compound & symmetry & case & theory & remark & result & expt. \\
\hline
Au2GaAlO4 & P-3m1 & - & DFT-PBE & - & mass per unit volume 9.598 g/cc; avg. NN distance rNN 2.018 angstrom; a-axis lattice constant 2.990 angstrom; c-axis lattice parameter 12.39 angstrom; average Au-site bond length (2 nearest neighbors) 2.119 angstrom & - \\
Sc2AlBN4 & Cm & - & AM05 & - & calculated VBM–CBM gap 2.2 eV & - \\
TiMoN & P3m1 & - & SevenNet-l3i5 (machine-learned potential) & - & bulk modulus 276 GPa & - \\
4H-SiC & - & biaxially strained by +1.5% in the (0001) plane & DFT (LDA) & - & E_strain 7.777 meV per atom; average in-plane normal stress (+ tensile, − compressive) 8.775 GPa & - \\
Pt & - & - & DFT (LDA) & - & density of states N(E) averaged over approximately EF ± 0.2 eV 1.744 states/eV per atom; avg. Fermi velocity vF 4.402 10⁵ m/s; Voigt–Reuss–Hill shear modulus 68.06 GPa; Hill-averaged Young's modulus 190.4 GPa; c11 375.3 GPa; c12 281.5 GPa & shear modulus 61 GPa (fcc), Young's modulus 167 GPa (293 K), C11 347 GPa (fcc), C12 250.7 GPa (cubic, single crystal) \\
CrMoC & P3m1 & in the HfMoC lattice & DFT-PBE & - & magnetic moment per atom 0.4 μB/atom & - \\
MgZn2O3 & Cm & Cm site ordering, fraction of unlike pairs = 44% & DFT-PBEsol & - & volume 12 Å³ per atom & - \\
ZrMo2O8 & - & isolated sheet, ΔL/L0 = +3.2% along the in-plane direction orthogonal to a shortest lattice vector, other dimensions clamped & DFT-PBEsol & - & effective mass of electrons 0.63 m_e & - \\
HfSnO4 & Pmmm & - & DFT (LDA) & - & calculated direct band gap 1.711 eV & - \\
HfTiAs2Br2 & - & isolated sheet, +2% in-plane biaxial strain & DFT (LDA) & doubtful & E_vac − E_VBM 5.6 eV & - \\
AsMn2SbO6 & R3m & - & DFT (LDA) & - & density of states N(E) averaged over approximately EF ± 0.2 eV 0.150 states/eV per atom; spin polarisation in the vicinity of the Fermi level 100 %; largest atomic spin magnetic moment 3.944 μ_B & - \\
W2MoTaN4 & P3m1 & -3.6% [1-100] uniaxial strain & DFT-PBE & - & volume 10 Å³ per atom & - \\